Computed values

## UBN in Cmcm
r²SCAN results
ΔH_f: -1.13 eV atom⁻¹

## Sc₇Cl₁₂ in R-3, Y_Sc (6-fold site), 1 out of 14
HSEsol results
density of states within about 0.4 eV of the Fermi energy: 0.452 states/eV per atom

## YNbN₂O(0 1 0) surface in Pmc2₁, slab thickness = 12.3 Å
HISS results
computed bandgap: 3.44 eV

## Mg₂Zn₃S₄Te(11-20) surface in R3m, slab thickness = 7.9 Å
r²SCAN results
E_vac − E_CBM: 3.22 eV

## Zr₂AgAl₂(1 0 0) surface in P4/mbm, slab thickness = 13.2 Å
vdW-DF3-opt2 results
computed bandgap: 0.00 eV

## MoWO₆ in P4mm, Nb_W, 1 out of 4
r²SCAN results
cell parameter a: 5.318 Å
cell parameter along the c axis: 4.027 Å
avg. dopant–NN distance (5 neighbors): 1.932 Å
lattice volume change on a per-atom basis: 1.190 %

## MnPdGa₂(1 1 0) surface in P4/mmm, slab thickness = 5.9 Å
r²SCAN results
density of states within about 0.2 eV of the Fermi energy: 0.524 states/eV per atom
spin polarization ratio near the Fermi energy: -30.92 %
largest single-site spin moment (m_max): 3.716 Bohr magnetons

## Ge₁₀Si₅C in Pm, P_Ge (site 3 of 10), 1 out of 20
r²SCAN results
substitution energy E_sub: -0.09 eV

## InGa2AlP4 in P3m1, (11-20) surface, 9.8 Å film
HSE results
computed bandgap: 2.23 eV

## W2Mo3N5 in P-6m2
LDA results
density of states within about 0.4 eV of the Fermi energy: 0.587 states/eV per atom

## TiV6Mo5 in Cmmm, (010) surface, 6.5 Å film
r²SCAN results
surface energy: 2.87 J m-2

## BaS₂O in Aea2
HSE results
remark: doubtful: the cell and its end members may not have kept one structure
mixing energy relative to BaO₃ and BaS₃ in the Aea2 structure: 90.18 meV per atom

## Y₅Ir₂Pb in Fmmm
r2SCAN+SOC results
density of states within about 0.4 eV of the Fermi energy: 0.856 states/eV per atom

## Rh2Sn in Pnma, (001) surface, 12.0 Å film
r²SCAN results
surface energy: 1.66 J m-2

## Cd₃Zn₂S₂Te₃ in Cm, Hᵢ⁰, 30-atom supercell
HSE results
remark: doubtful: the run may have ended in a false, metastable or unconverged electronic or spin state
computed largest energy gap near the Fermi level: 0.201 eV
computed HOMO-LUMO gap: 0.000 eV
total magnetic moment per cell: 0.500 Bohr magnetons
largest single-site spin moment (m_max): 0.072 Bohr magnetons

## ilmenite-type LiNbO3 in R-3, S substituting for O, 1 in 24
r2SCAN+rVV10 results
substitution energy E_sub: 3.58 eV